{"formula": "orthorhombic ZrTiAs2Te2", "sg": "Imm2", "case": "neutral V_Ti, supercell size: 30 atoms, reference: pure elements", "xc": "DFT (PBEsol)", "E_f [eV]": 4.2}
{"formula": "kesterite CZTSe", "sg": "I-4", "case": "W_Cu (site 1 of 2), 1 out of 8", "xc": "optPBE-vdW", "theoretical ε(lowest unoccupied) − ε(highest occupied) [eV]": 0.000}
{"formula": "cubic Y2FeAl6 intermetallic", "sg": "Fm-3m", "xc": "MACE-MPA-0 (machine-learned potential)", "volume [Å3/atom]": 18}
{"formula": "tetragonal ZrPtIn2 intermetallic", "sg": "P4/mmm", "xc": "r2SCAN-L", "near-Fermi-level density of states (DOS, window half-width ≈ 0.4 eV) [states/eV per atom]": 0.455}
{"formula": "In2Se", "sg": "C2/m", "case": "Tl substituting for In (next to 4 In and 2 Se), 1 in 16", "xc": "vdW-DF-C09", "remark": "doubtful: it includes the strain energy of another functional's geometry", "energy of substitution [eV]": 0.0}
{"formula": "trigonal Hf4S5Se3", "sg": "P3m1", "case": "neutral V_Se (site 1 of 3), 36-atom supercell", "xc": "r2SCAN+D3(BJ)", "mean radial shift ⟨Δr⟩ of the defect's first neighbours (negative if inward) [angstrom]": 0.349, "maximum change in position of a host atom [angstrom]": 0.369}
{"formula": "cubic BaFeO3", "case": "Ga_Fe, 1 out of 7", "xc": "r2SCAN meta-GGA", "near-Fermi-level density of states (DOS, window half-width ≈ 0.4 eV) [states/eV per atom]": 0.198, "spin polarisation near the Fermi level [%]": 3.46, "net μ_spin per cell [μ_B]": 23.02, "maximum local spin moment [μ_B]": 3.146}
{"formula": "monoclinic AgCu2AuSn2 intermetallic", "sg": "C2/c", "case": "Mg_Ag, 1 out of 6", "xc": "HSE06 hybrid DFT", "near-Fermi-level density of states (DOS, window half-width ≈ 0.4 eV) [states/eV per atom]": 0.290}